We ran r2SCAN-D4/SMD//B3LYP-D4 with no outer waters on the aqueous conversion of [In(CH3N5)(OH)2(H2O)3]⁺ (distorted octahedral, singlet, ligand bound by 1 ring N, protonated at ring N) to [In(CH2N5)(OH)(H2O)5]⁺ (pentagonal bipyramidal, singlet, ligand bound by 1 ring N) (balanced by liquid water; ligand, in any protonation state: 5-aminotetrazolate) (remark: not checked against measurements) and found that its change in standard Gibbs free energy at 25 °C is 13.8 kJ mol⁻¹.